[rev-vdW-DF2] SiO₂ (amorphous, surface OH: 4.1 nm⁻²), band of the N-C stretch of CH3 bonded to N (mixed with the N-C stretch of CH2 bonded to C and N; one mode per cell) at the reacting site before the step O-H* + (O)2Hf(NEtMe)2* → (O)3Hf(NEtMe)* + HNEtMe (earlier: Hf(NEtMe)4 binds at O-H and loses NEtMe as HNEtMe, then the grafted group loses NEtMe as HNEtMe to another O-H), simulation cell of 1.5 nm² (remark: such values missed their lab check in r2SCAN+rVV10; one small patch, and a learned potential made the glass): band position (harmonic approximation) = 1118 1/cm
[DFT (PBEsol)] amorphous InGaZnO4 with 6.9 OH per nm², band of the bend of OH bonded to Ga and In (the 2nd highest in wavenumber of 3 such; one mode per cell) at the reacting site after the step O-H* + AlMe3 → O-AlMe2* + CH4, 1.2 nm² cell (remark: such values missed their lab check in r2SCAN+rVV10; one small patch, and a learned potential made the glass; the product may have lower forms): band position (harmonic approximation) = 795 1/cm